formula	case	theory	remark	mean initial-state O 1s binding-energy shift (relative to the same atoms without the defect) [eV]
amorphous indium zinc oxide with an atomic In:Zn ratio of 1:2	14 O atoms (those within 4 Å of the defect) at an O vacancy holding one H (charge -1; as H on metal; the missing O was bonded to 1 In and 3 Zn; nearest metals Zn at 1.9 Å, Zn at 2.1 Å, In at 2.3 Å, Zn at 2.4 Å and Zn at 2.8 Å)	DFT-r2SCAN	not checked against measurements; a learned potential made the glass; it may ionize in a larger cell; metals trap two of the electrons, and in HSE06 such forms are almost never as stable as charge +1; without the cell's charged background, about 0.2 eV higher per unit of positive charge	-0.10
a-InGaZnO4 model prepared by cooling at 3 K/ps	11 O atoms (those within 4 Å of the defect) at an O vacancy (charge +2; the missing O was bonded to 1 In, 1 Ga and 1 Zn; nearest metals In at 2.1 Å, Ga at 2.4 Å, Zn at 2.7 Å, Ga at 3.6 Å and Ga at 3.7 Å)	DFT-r2SCAN	not checked against measurements; a learned potential made the glass; includes a lasting rearrangement of the glass; without the cell's charged background, about 0.2 eV higher per unit of positive charge	0.35
amorphous indium zinc oxide with an atomic In:Zn ratio of 2:1	12 O atoms (those within 4 Å of the defect) at interstitial H (charge -1; as H on metal; nearest metals In at 1.8 Å, In at 1.9 Å, In at 3.0 Å, In at 3.4 Å and Zn at 3.7 Å)	DFT-r2SCAN	not checked against measurements; a learned potential made the glass; usually not the lowest form at this charge; includes a lasting rearrangement of the glass; without the cell's charged background, about 0.2 eV higher per unit of positive charge	0.15
amorphous In-Ga-Zn oxide (In:Ga:Zn = 3:2:1)	11 non-hydroxyl O atoms (those within 4 Å of the defect) at interstitial H (charge -1; as a hydroxyl; nearest metals Ga at 2.4 Å, Ga at 2.5 Å, Zn at 2.5 Å, In at 2.7 Å and In at 2.7 Å)	DFT-r2SCAN	not checked against measurements; a learned potential made the glass; it may ionize in a larger cell; metals trap two of the electrons, and in HSE06 such forms are almost never as stable as charge +1; without the cell's charged background, about 0.2 eV higher per unit of positive charge	-0.10